{"formula": "Al4PAsSb2", "sg": "P3m1", "case": "(11-20) facet, 10.3 Å thin film", "xc": "DFT (LDA)", "VBM depth below vacuum [eV]": 5.2}
{"formula": "cadmium sulfide (CdS)", "sg": "P4_2/mnm", "case": "(100) facet, 10.6 Å thin film", "xc": "DFT (r2SCAN)", "VBM depth below vacuum [eV]": 6.2, "lab value": "CdS (P63mc): ionisation energy 7.21 eV"}
{"formula": "GaAlAsSb", "sg": "Pmm2", "case": "(010) facet, 18.8 Å thin film", "xc": "WC", "VBM depth below vacuum [eV]": 4.6}
{"formula": "potassium mercury telluride (K2HgTe2)", "sg": "C2/m", "case": "(010) facet, 10.6 Å thin film", "xc": "HISS", "VBM depth below vacuum [eV]": 5.3}
{"formula": "ramsdellite TiO2", "sg": "Pnma", "case": "(100) surface, 9.4 Å film", "xc": "MS2", "VBM depth below vacuum [eV]": 8.2, "lab value": "TiO2 (anatase, I41/amd): ionisation energy 7.3 eV (valence band maximum relative to vacuum)"}
{"formula": "sodium yttrium thallium chloride (NaYTl2Cl6)", "sg": "R-3", "case": "(11-20) facet, 3.8 Å thin film", "xc": "SOGGA", "VBM depth below vacuum [eV]": 6.3}
{"formula": "MgPb4Se5", "sg": "C2/m", "case": "(010) surface, 8.4 Å film", "xc": "DFT-PBEsol", "VBM depth below vacuum [eV]": 4.7}
{"formula": "potassium dichloroiodate (KICl2)", "sg": "C2/c", "case": "(001) facet, 8.7 Å thin film", "xc": "DFT-PBEsol", "VBM depth below vacuum [eV]": 6.4}
{"formula": "LuH2Br", "case": "freestanding sheet", "xc": "HSE12", "VBM depth below vacuum [eV]": 5.5}
{"formula": "In2AlAs2Sb", "sg": "I-4m2", "case": "(100) facet, 8.6 Å thin film", "xc": "SCAN+rVV10", "VBM depth below vacuum [eV]": 4.8}
{"formula": "Pb6STe5", "sg": "P-3m1", "case": "(10-10) facet, 7.8 Å thin film", "xc": "DFT (LDA)", "VBM depth below vacuum [eV]": 4.7}
{"formula": "RaCd2P2", "sg": "P-3m1", "case": "(11-20) surface, 6.6 Å film", "xc": "DFT-PBEsol", "VBM depth below vacuum [eV]": 3.7}
{"formula": "strontium tin sulfide (SrSnS3)", "sg": "R-3", "case": "(11-20) facet, 10.2 Å thin film", "xc": "DFT-PBEsol", "VBM depth below vacuum [eV]": 5.9}
{"formula": "Pt3SeS5", "sg": "Cm", "case": "freestanding sheet, 1L", "xc": "DFT (LDA)", "remark": "doubtful", "VBM depth below vacuum [eV]": 6.2}
{"formula": "BaPtTeO6", "sg": "P312", "case": "(11-20) facet, 7.9 Å thin film", "xc": "r²SCAN+rVV10", "remark": "doubtful: the cells may differ in a second way, such as a distortion that only some of them made, so their differences needn't come from the stated change", "VBM depth below vacuum [eV]": 5.8}
{"formula": "germanium ditelluride (GeTe2)", "sg": "I-42d", "case": "(110) facet, 12.4 Å thin film", "xc": "DFT-PBEsol", "VBM depth below vacuum [eV]": 5.0}
{"formula": "Cd3S2Se", "sg": "P6_3mc", "case": "(10-10) facet, 7.3 Å thin film", "xc": "DFT-PBEsol", "VBM depth below vacuum [eV]": 5.7}
{"formula": "barium aluminum telluride (BaAl2Te4)", "sg": "P4/nbm", "case": "(101) facet, 7.8 Å thin film", "xc": "HISS", "VBM depth below vacuum [eV]": 6.0}
{"formula": "inverse perovskite Sr3GeO", "sg": "Pnma", "case": "(100) facet, 7.1 Å thin film", "xc": "HISS+SOC", "VBM depth below vacuum [eV]": 2.0}
{"formula": "magnesium titanium oxide (MgTi3O6)", "sg": "R-3", "case": "(11-20) facet, 7.7 Å thin film", "xc": "DFT (LDA)", "VBM depth below vacuum [eV]": 4.4}
{"formula": "Al2BPAs2", "sg": "P3m1", "case": "(11-20) surface, 9.4 Å film", "xc": "HISS+SOC", "VBM depth below vacuum [eV]": 5.6}
{"formula": "SrTcO3", "sg": "C2/m", "case": "(100) surface, 12.2 Å film", "xc": "r²SCAN+rVV10", "VBM depth below vacuum [eV]": 3.6}
{"formula": "AgHg2AlSe4", "sg": "I-42m", "case": "(100) surface, 15.0 Å film", "xc": "rMS-RPBEl", "VBM depth below vacuum [eV]": 5.9}
{"formula": "ordered Cd0.6Zn0.4Te", "sg": "I-4m2", "case": "(100) facet, 6.7 Å thin film", "xc": "DFT-PBEsol", "VBM depth below vacuum [eV]": 5.2}